Ti₄C₂Ge (R3m) by rev-vdW-DF2 (remark: doubtful) -> electronic density of states near the Fermi level (within about 0.2 eV) 0.610 states/eV per atom
stishovite (SiO₂) (P4₂/mnm) by SevenNet-0+D3(BJ) (machine-learned potential) -> ΔE_f -2.77 eV/atom; vs observed: formation enthalpy -874.4 kJ/mol, or -3.0207 eV/atom (stishovite, 298 K)
PbSiI6 (C2) by revPBE+D3(BJ) -> directional harmonic mean hole mass ⟨1/m_h*⟩⁻¹ 0.861 m₀
HoNi₄P₂ (P4₂/mnm) by PBE -> ΔE_f -0.84 eV/atom
rock-salt CdS (Fm3̄m), rock-salt (B1) input geometry by LDA -> total energy per atom referenced to the zinc-blende (B3) structure 71.23 meV atom⁻¹
murdochite-type Ni6MnO8 (Fm-3m) by PBE (remark: not the ground state) -> magnetic moment 0.91 μB/atom
Zr₂HfN₃ (P3̄m1), in the unit cell of Zr₂TiN₃ by PBEsol -> mean nearest-neighbor separation 2.211 Å, ⟨d⟩ from the Hf site to its 6 NNs 2.200 Å
AgCuAl₄ (I422) by MACE-MPA-0 (machine-learned potential) -> compression modulus 93 GPa
Ta₃SnS₆ (P6₃/mcm), (112̄0) in-plane biaxial strain of +1% by PBEsol -> lattice parameter a 5.766 Å, c-axis length 14.64 Å, volumetric mass density 6.775 g/cm^3, mean nearest-neighbor separation 2.499 Å, shortest S–X distance (X in the first shell) 2.457 Å, distance from S to its farthest first-shell neighbor 2.478 Å
Ge₄N₄OS (Cm), [010] axis strained by +2%, remaining dimensions unchanged by LDA -> mean nearest-neighbor separation 1.842 Å, shortest O–X distance (X in the first shell) 1.767 Å, distance from O to its farthest first-shell neighbor 1.767 Å
PdTeSe (C2/m) by PBE -> shortest Pd–X distance (X in the first shell) 2.569 Å, distance from Pd to its farthest first-shell neighbor 2.705 Å
ordered W₀.₇₅Mo₀.₂₅S₂ (Imm2) by LDA -> volume 17.0 Å3/atom
Zn2NBr (Pnma), -1.2% biaxial strain in the (100) plane by PBE -> m_e* 0.22 m₀
KGdIr2Se6 (P4/mmm) by revPBE+U -> electronic density of states near the Fermi level (within about 0.2 eV) 0.768 states/eV per atom, DOS spin polarization near E_F -2.11 %
CoFe (C2/m) by PBE -> ΔE_f -0.03 eV/atom
PbZnTe₂, two-dimensional crystal, isotropic in-plane strain of -0.5% by PBE (remark: doubtful) -> conduction band minimum below the vacuum level 4.20 eV